Calculated properties

monoclinic SrCaCo₄As₄ in C2/m, monoclinic
functional: GGA-PBE
density of states within about 0.2 eV of the Fermi energy: 0.668 states/eV per atom
near-EF spin polarization: 21.93 %
maximum local spin moment: 0.602 μ_B